Calculated properties

Q: What does r2SCAN give for CaCrCoC2 [I-4m2]?
A: The shear sound speed (polycrystalline) is 3.443 km/s and the θ_D^el is 495.4 K.

Task: estimate the PBEsol result for Co8Ni [I4/mmm].
Answer: shear sound speed (polycrystalline) 3.503 km/s and θ_D^el 533.3 K

Q: What does PBEsol give for CdSb2 [P-3m1]?
A: The shear sound speed (polycrystalline) is 1.674 km/s and the θ_D^el is 185.9 K.

Task: estimate the PBEsol result for CsSnH [P21/m].
Answer: shear sound speed (polycrystalline) 1.160 km/s and θ_D^el 121.0 K